At the r2SCAN level, Cu substituting for Co at the Σ9 (221)[1-10] symmetric tilt grain boundary in fluorite CoSi2 (substituting on the most compressed Co site, one solute atom per 1.27 nm²) (remark: not checked against measurements) shows a solute segregation energy, referenced to a substitutional site in bulk CoSi2 (negative values favour segregation) of 0.22 eV.